DFT results

When hexagonal WSi2 [P6222] is calculated with revPBE (remark: doubtful: the gap is so narrow that the bands may be crossed or inverted), the computed smallest valence-to-conduction band gap at the same k-point is 0.657 eV.